Simulation summary

Crystal & Space group & Method & Remark & Formation energy from the elements [eV per atom] \\
\hline
ZrNiAl & P63/mmc & rev-vdW-DF2 & - & -0.58 \\
Pb3GeS3Se & Pmmm & r2SCAN+rVV10 & doubtful: it includes the strain energy of another functional's geometry & -0.54 \\
Al2B & P-3m1 & MS0 & - & 0.00 \\
SrAuAs & P-6m2 & SCAN & doubtful: it includes the strain energy of another functional's geometry & -1.13 \\
K2MgGeO4 & I-4 & LDA & - & -2.32 \\
Ga8PAs5Sb2 & R3m & PBEsol & - & -0.24 \\
TaNbCN & P-6m2 & PBEsol & - & -0.81 \\
InGa5As6 & P31m & LAK & doubtful: it includes the strain energy of another functional's geometry & -0.45 \\
Ca3ZnN2O & P4/mmm & LDA & - & -1.83 \\
CaCuSi3 & I4mm & r2SCAN & - & -0.27 \\
Sn2Se3Te & P3m1 & rVV10 & - & -0.23 \\
KHI2 & I4/mcm & PBEsol & - & -0.91 \\